Computed values

Q: What does r2SCAN give for the (10-11) surface of CaPt2Si (P6222)?
A: The workfunction is 3.26 eV.

Q: What does r2SCAN give for a (1 3 1)-oriented surface of V2RuB2 (No. 65)?
A: The workfunction is 4.27 eV.